Simulation summary

Formula  Symmetry  Method  Cell volume per atom [Å³ per atom]
Be2HgSSe2  P3m1, No. 156  Hartree-Fock  20.9
Ca2Bi3  C2/m  MACE-MPA-0 (machine-learned potential)  33.8